Simulation summary

* monoclinic ZrY$_5$N$_6$ [#12]: PBEsol calculated band gap 0.00 eV